Calculated properties

| Crystal | Theory | Remark | Result |
|---|---|---|---|
| hexagonal BeO (10-10)/tetragonal Sr4As2O (110) interface | r2SCAN+rVV10 | - | ideal work of separation (W_sep) 0.821 J/m2; shortest interatomic distance across the interface 2.37 Å; interface dipole 1.40 eV |
| tetragonal MgGeP2 (001) covered by tetragonal TiGa3 (001) | r2SCAN+rVV10 with HSE06 band edges | this method failed a lab check: a barrier's change between two metals on one substrate | electron Schottky barrier 1.26 eV; hole Schottky barrier 0.823 eV |
| In0.375Ga0.625As–In0.1875Ga0.8125As heterointerface, (001) orientation, at the in-plane lattice constant of In0.1875Ga0.8125As | HSE06 + spin-orbit coupling | - | CBO (In0.1875Ga0.8125As relative to In0.375Ga0.625As) 0.123 eV; VBO (In0.375Ga0.625As relative to In0.1875Ga0.8125As) 0.0759 eV; calculated bandgap of In0.375Ga0.625As 0.781 eV; calculated bandgap of In0.1875Ga0.8125As 0.981 eV |
| Mo0.5W0.5Se2/PbI2 van der Waals heterostructure | HSE06 with r2SCAN's spin-orbit shift | - | calculated bandgap of PbI2 2.54 eV; calculated bandgap of Mo0.5W0.5Se2 1.76 eV |